First-principles data

| Formula | Symmetry | Case | Functional | Remark | Net spin on the atom (in its Voronoi cell) [electrons] |
|---|---|---|---|---|---|
| monoclinic hafnia | P2$_1$/c | defect pair of a native oxygen interstitial and hafnium-site titanium, charge -1, spin 1/2, about C1 symmetry, nucleus: Ti with 7 O at 1.86 to 2.52 Å, part of the defect, 3.61 Å from the atom with the most spin | r2SCAN on HSE06 geometries | this charge is never the stable one | -0.001 |